DFT results

DD-r²SCAN + one-dimensional multiphonon theory with HSE06 coupling gives Hᵢ-C_{Si} in low quartz (SiO₂) (total magnetic moment 1 μB for q = 0 and 0 μB for q = -1, metastable configuration at q = -1) (remark: it has rearranged away from the named sites; one charge is never the lowest (negative U); such values missed their lab check badly, and real capture can be far faster) a σn (direct multiphonon, 300 K, q = 0) of 4.2e-14 cm². harmonic transition-state theory on optB88-vdW//rev-vdW-DF2 gives the decomposition of adsorbed Ru(tmm)(CO)₂ to adsorbed Ru(CO)₂ and adsorbed trimethylenemethane on Ru(0001) (tmm: trimethylenemethane) (remark: the same calculation in rev-vdW-DF2 missed its lab check on barriers; a ligand is bound by another atom than usual; the saddle has no imaginary mode on a rigid slab) a lg(k_rev/s⁻¹) at 300 °C, site-normalised, unit coverages of 4.9. rev-vdW-DF2//r²SCAN+rVV10 gives the reaction SiH2(NHtBu)2 → SiH2(NHtBu)* + NHtBu* (dissociative adsorption) on bare Si(100), with buckled dimers (p(2×2)) (1.18 nm² cell) (remark: r2SCAN+rVV10 missed its lab check on barriers; crowded by its periodic images) a transition-state energy above the adsorbed reactants of 0.47 eV, a transition-state energy relative to the separated reactants of -1.43 eV, a reverse activation barrier Ea,r of 0.98 eV and an overall reaction barrier, taken as the largest uphill energy difference from any earlier to any later state of 0.47 eV. DD-PBE0 predicts that O at an interstitial site in a-In₂O₃ (at a site where it rests at charge 0 as a peroxide ion, with O bonded to In at 2.20 Å, In at 2.49 Å, In at 2.58 Å, In at 2.65 Å, and O bonded to In at 2.21 Å, In at 2.27 Å, In at 2.31 Å) (remark: a learned potential made the glass; not checked against measurements, and a related check on crystals missed; a single hole may be bound too weakly; one site in one model; a lower form of another sort isn't counted) has a U_eff of -1.26 eV. RPBE//r²SCAN+rVV10 predicts that the reaction O-AlMeCl* + H2O → O-AlCl(OH)* + CH4 (co-reactant's ligand exchange; following O-H* + AlMe2Cl → O-AlMeCl* + CH4; the grafted Al is bonded to one O and one OH of the surface) on hydroxylated (1̄11) surface of monoclinic HfO₂, bearing 2.3 terminal and 2.3 bridging OH groups per square nanometre (1.31 nm² simulation cell) (remark: r2SCAN+rVV10 missed its lab check on barriers; a higher saddle may lie on the way; a lower path may exist; the barrier may be largely the molecule's release from another site) has a transition-state energy relative to the adsorbed state of 1.56 eV, a transition-state energy relative to the separated reactants of 0.84 eV and an Ea,rev (from adsorbed products) of 1.97 eV. r²SCAN on r²SCAN+rVV10 geometries gives a Cl atom (bonded to Ti; one of 4 alike) of intact adsorbed TiCl4 on AlN(101̄0) with one OH adsorbed at each top-layer Al site and one H at each top-layer N site (θ = 1.08 nm⁻²) (remark: the surface is metastable, as it has a lower form) a Bader effective charge of chlorine in the ground state of -0.60 e, a final-state partial charge on Cl from Bader analysis, including the charge of the core hole of 0.05 e, a number of electrons gained by the adsorbate on core-hole formation from Bader analysis, which overestimates the charge transfer of 0.13 and a range of initial-state Cl 2p3/2 core-level shifts among like atoms (max − min) of 0.30 eV. TASK predicts that Si_Al defect near the interface between amorphous Al₂O₃ and the amorphous SiO₂ beneath it (interface 2, depth 0.1 Å into a-Al₂O₃, 4 oxygen neighbors) (remark: one site in one model; includes a wider rearrangement of the stack; not converged with the cell's size; the same calculation in HSE06 missed its lab check) has a (+1/-1) charge transition level above the a-Al₂O₃ VBM of 4.01 eV. HSE predicts that vacancy-compensated Li-doped HfO₂ (monoclinic, P21/c) with 6.25% Li on cation sites and 4.69% vacancies on O sites (fully relaxed Hf₃₀Li₂O₆₁ supercell, one special quasi-random structure) has an average low-frequency dielectric constant at constant strain of 16.2, a lowest eigenvalue of the clamped static dielectric tensor of 14.2, an intermediate principal static κ at fixed strain of 16.8 and a largest principal static εr at constant strain of 17.4. DD-RSH-CAM predicts that P_{Mg} in MgZn₇Se₈ [#216] (ordered phase of the alloy) has a nearest-neighbor P-Se distance (charge state +3) of 2.23 Å, a phosphorus displacement from the lattice site in the +3 charge state of 0.00 Å, a nearest-neighbor P-Se distance (charge state +2) of 2.32 Å, a phosphorus displacement from the lattice site in the +2 charge state of 0.03 Å, a nearest-neighbor P-Se distance (charge state +1) of 2.37 Å and a phosphorus displacement from the lattice site in the +1 charge state of 0.13 Å. HSE06-D3(BJ)//r²SCAN+rVV10 gives the etch step (*AsH)(*Cl)InCl2 → the surface without it + InCl3(g) (InCl3 leaving; once the site has reacted with 3 HCl) on unpassivated InAs(110) surface (in-plane supercell area: 1.57 nm2) (remark: not checked against measurements; it's only for a move to another site; the saddle may be that of another motion) an energy barrier of 0.64 eV, a reverse activation barrier relative to the adsorbed products of 0.64 eV and an overall activation energy with desorption included, taken as the largest climb from any state to a later one of 2.05 eV. GGA-PBEsol predicts that ZnO:S (wurtzite, 8.33% of anion sites substituted) (variable-cell relaxation to zero stress, Zn₄₈O₄₄S₄ supercell) (remark: the same calculation in r2SCAN+rVV10 missed its lab check) has an ε∞ perpendicular to c of 5.32 and an out-of-plane optical dielectric constant (parallel to c) of 5.48. rev-vdW-DF2 predicts that cyclo[CCCH₂CHCHCHCHCH]* on Al/Cu-terminated θ CuAl₂ (101) (remark: this method missed its lab check) has a formation energy relative to CH₄(g) and H₂(g) of 9.30 eV. r²SCAN+rVV10 predicts that GaMe3 adsorbed on hydroxylated tetragonal SrTiO3(001), SrO-ended, with 3.3 OH that bridge two Sr and 3.3 lattice OH per nm² (coverage 0.83 per nm², intact) (remark: the real surface's reconstruction is left out; the surface is metastable, as it has a lower form; a bond of the surface opens) has a net Bader charge of the adsorbate of -0.15 e and an adsorption-induced vacuum level shift of 0.55 eV. r²SCAN+rVV10 predicts that an MFM capacitor at 0 V (ferroelectric: Pca21 Hf₀.₅Zr₀.₅O₂ (111), both electrodes: Ir (111)) (6 cation planes thick, ordered alloy, fcc Ir strained to fit the film, abrupt single-domain model, polarization counted from cubic fluorite, with 1 O removed for each outermost cation at its top interface, polarized away from the top interface, planes counted from the interface that the polarization points away from) (remark: not checked against measurements) has a DOS at the Fermi level in cation layer 1 of 0.16 per eV per cation, a DOS at the Fermi level in cation layer 2 of 0.0061 per eV per cation, a DOS at the Fermi level in cation layer 3 of 0.00029 per eV per cation, a DOS at the Fermi level in cation layer 4 of 0.00025 per eV per cation, a DOS at the Fermi level in cation layer 5 of 0.0044 per eV per cation and a DOS at the Fermi level in cation layer 6 of 0.076 per eV per cation. r²SCAN predicts that Bi at the Σ13 (510)[001] symmetric tilt grain boundary in bcc Mo (substituting on the most compressed Mo site, one solute atom per 0.76 nm²) (remark: this method missed its lab check) has a segregation energy relative to a substitutional site in bulk Mo (negative = favorable segregation) of -0.09 eV. DD-r²SCAN predicts that W_{Hf}-La_{Hf} in HfZrO₄ [#7] (chemically ordered alloy, most stable configuration at every charge state) (remark: the supercell may bias an open shell's anisotropy; not checked against measurements) has a minimum principal component of the elastic dipole tensor for q = 0 (positive = expansive) of 10.9 eV, an intermediate eigenvalue of the elastic dipole tensor in charge state 0 (positive for lattice expansion) of 14.0 eV and a largest principal value of the elastic dipole tensor in charge state 0 (positive for lattice expansion) of 18.4 eV. rev-vdW-DF2 gives a 2-atom rhenium cluster supported on monolayer HfS₂ in the 1T phase (lowest-energy structure found, unreacted with the surface) (remark: the same calculation in r2SCAN+rVV10 missed its lab check; rests on an intact structure that is metastable against reacting with the surface; a cluster reacted with the surface in this method; its magnetic state differs between methods; the flat form isn't level) a binding energy per atom relative to isolated adatoms (positive = bound) of -0.25 eV, a detachment energy of one atom to an isolated adatom of -0.49 eV, an energy per metal atom referenced to the bulk phase of the metal of 4.05 eV and an Eb = (E_slab + n E_atom − E_cluster/slab)/n of 4.04 eV. HSE06 on r²SCAN+rVV10 geometries predicts that wurtzite AlN alloyed with Li and Ta at 4.17% and 4.17% of the cation sites, respectively (fully relaxed, one Al₄₄Li₂Ta₂N₄₈ SQS, lowest unconstrained polarization switching pathway found for 48 f.u.) (remark: not checked against measurements) has a barrier height for polarization switching of 73.9 meV per formula unit. HSE06 ΔSCF gives an O atom (bonded to 4 Hf at 2.13 to 2.30 Å; 3.4 Å from the defect's centre; 1.4 Å into the amorphous HfO2 from the interface) at interstitial H (charge +1; 1.9 Å into the amorphous HfO2 from the interface) in a stack of amorphous HfO₂/amorphous Al₂O₃ heterostructure (remark: atoms' shifts narrowly missed their lab check; one small model of the interface; includes a wider rearrangement of the stack) an O 1s BE shift (reference: mean peak position inside the amorphous HfO₂, defect absent) of 0.94 eV. HSE predicts that F on N's site next to Mn on Ga's site in wurtzite GaN [P63mc] (charge -1, spin 5/2, about C1 symmetry, nucleus: Ga with 4 N at 1.91 to 1.96 Å, 3.19 Å from the atom with the most spin) (remark: the isotropic part lacks core polarization) has a smallest-magnitude principal value of the ⁶⁹Ga hyperfine tensor of 8.49 MHz, a ⁶⁹Ga principal hyperfine coupling constant (second largest in magnitude) of 9.19 MHz and a gallium-69 hyperfine parameter along the principal axis of strongest coupling of 10.9 MHz. r²SCAN-D4//ωB97X-D3(BJ) predicts that the gas-phase reaction Ta(CH₃O)₅ + HCOOH → Ta(CH₃O)₄(HCOO) + CH₃OH (remark: the same calculation in ωB97M-V missed its lab check on transition metals' reaction enthalpies) has a ΔH of reaction at 298 K of -49.2 kJ mol⁻¹. TASK on r²SCAN geometries gives the F-43m InSb host with scandium incorporated at 3.12% of the indium lattice positions (4.5×10²⁰ cm⁻³) (without spin-orbit coupling, r2SCAN+rVV10 cell size and shape kept as before doping, periodically spaced neutral dopants) (remark: the same calculation in HSE06 missed its lab check) a calculated dopant-induced band-gap change ΔEg between host-derived band edges of 0.180 eV. PBEsol ΔSCF on HSE06 geometries predicts that an N atom (bonded to 4 Ga at 1.88 to 2.10 Å; 2.5 Å from the defect's centre; 3.6 Å into the GaN from the interface at the Ga face (0001) of GaN) at a Ga vacancy (charge -3; 6.1 Å into the GaN from the interface at the Ga face (0001) of GaN) in a stack of Al2O3 on GaN(0001) (remark: atoms' shifts narrowly missed their lab check; one small model of the interface; the glass has partly ordered; not converged with the cell's size) has a N 1s binding energy shift referenced to the average in the interior of defect-free GaN of -1.54 eV and a N 1s initial-state shift with respect to the average binding energy in the interior of the GaN without the defect of -1.66 eV. HSE06 on r²SCAN geometries gives a metal with a share of the trapped electrons at an O vacancy (charge 0) in a-InGaZnO₄ (cooling rate 3 K/ps) (remark: such values missed their lab check, which had only other elements; a learned potential made the glass; some sites may ionize in a larger cell; some sites include a lasting rearrangement of the glass) a ¹¹⁵In C_Q magnitude (mean of the 9 sites with 5 O neighbors) of 229 MHz. r²SCAN+rVV10 gives the reaction Cl* → Cl(g) (desorption of a radical) at a surface Ga atom on otherwise bare GaP(001)(2×4) mixed-dimer surface (an adjacent P free of adsorbates, cell area 2.36 nm²) an initial-state length of the breaking Ga–Cl bond of 2.19 Å. PBE0-D3(BJ)/SMD//B3LYP-D4 predicts that the Si–O bond-breaking reaction of the HF₂⁻ anion with the gallium silicate cluster Si(OH)₃-OGa(OH)₂(H₂O) in water (3 extra explicit H2O, [etchant] = 1 M, associative pathway) (remark: this method missed its lab check; the change with temperature is unreliable; the metal has fewer neighbors than in many solids, so may react far more easily than its film; the metal may hold too few waters; forms with a further bridge, which can be much lower, were left out) has a log10 of the reaction rate per bond in 1/s from the Eyring equation at 80 °C with 1 M etchant of 6.8. r²SCAN gives an O atom (bonded to 1 In and 2 Zn; 3.98 Å from the defect) at an O vacancy (charge +2; the missing O was bonded to 1 In and 2 Zn; nearest metals Zn at 2.0 Å, In at 2.1 Å, Zn at 2.4 Å, Zn at 3.4 Å and Zn at 3.4 Å) in a-InZnO (In:Zn = 1:1) (remark: not checked against measurements; a learned potential made the glass; includes a lasting rearrangement of the glass; without the cell's charged background, about 0.2 eV higher per unit of positive charge; with the core hole its sign may differ) an initial-state ΔBE(O 1s) vs. the O mean in the defect-free film of -0.11 eV and a defect-induced initial-state shift in the O 1s binding energy of the same atom of 0.04 eV. GGA-PBEsol gives the band of the symmetric N-H stretch of NH2 bonded to Si (one mode per cell) at the reacting site after the step N-H* + HfI4 → N-HfI3* + HI on (0001)-oriented β-Si₃N₄ with 6.0 NH₂ and 6.0 NH surface species per nm² (slab model with a cell area of 1.5 nm²) (remark: the product may have lower forms) a mean bond distance of the stretching bonds of 1.022 Å. r²SCAN with semicore states predicts that an In atom (bonded to 5 O at 2.05 to 2.24 Å) in amorphous In-Ga-Zn-O (In:Ga:Zn = 4:1:1) (defect-free, melt-quenched sample 7) (remark: such values missed their lab check, which had only other elements; a learned potential made the glass) has a C_Q(¹¹⁵In) of -123 MHz. LAK on r²SCAN geometries gives an O atom (bonded to 1 In, 1 Ga and 1 Zn; 2.88 Å from the defect) at an O vacancy (charge +2; the missing O was bonded to 1 Ga and 3 Zn; nearest metals Zn at 2.0 Å, Zn at 2.1 Å, Zn at 2.1 Å, Ga at 2.5 Å and Zn at 3.2 Å) in amorphous In-Ga-Zn-O (In:Ga:Zn = 1:3:6) (remark: such values missed their lab check; a learned potential made the glass) an electric quadrupole coupling constant C_Q of the O-17 nucleus of 4.59 MHz. harmonic transition-state theory on RPBE//rev-vdW-DF2 gives (CH₃)₂NNH₂* → N(CH₃)₂* + NH₂* on CO/Ir(111) (CO precoverage = 7.8 nm⁻²) (periodic surface cell of 1.03 square nanometres) (remark: the layer rearranges into a higher form than its reference, and a lower one may exist; any barrier to entering the layer is left out; may be too fast, as any rise to the separated fragments isn't counted) a log10 of the reactive sticking coefficient at 300 °C, neglecting site blocking by the layer of -21.8. DD-RSH-CAM gives Mn on Ti's site in rhombohedral BaTiO3 [R3m] (remark: the carriers may be the host's own; a charge may not be stable; a further charge may be stable; this method missed its lab check) a lowest stable net charge of -3 e.